DFT results

* NbAl [P-3m1]: r2SCAN N(E) within ~0.2 eV of E_F 0.647 states/eV per atom, mean carrier speed at the Fermi energy 4.210 10⁵ m/s